Within rSCAN, zinc-blende TiC (F-43m) (remark: doubtful: it includes the strain energy of another functional's geometry) is found to have an E − E_rocksalt of 687.9 meV/atom.